Calculated properties

Calculations on aluminum at a coherent Σ3 (111)[1-10] twin boundary in face-centered cubic rhodium (sitting substitutionally on Rh positions, solute excess counted as 1.33 solute atoms per nm²) with PBEsol + Landauer transport (remark: the same calculation in r2SCAN missed its lab check on pure metals' clean boundaries; may not be converged) yield an excess specific resistance relative to the clean boundary of 0.081 fΩ m², a RA of 0.159 fΩ m², an average electron reflection coefficient of 25.9 % and a G/A (Landauer) of 1.630 ×10¹⁵ S/m².